Calculated properties

compound	space group	method	result
triclinic NiO₁₀S₂V₂	P1̄	r2SCAN+U	formation energy from the elements -1.72 eV/atom
tetragonal AgInMg₁₄	P4/mmm	r²SCAN	calculated band gap Eg 0.00 eV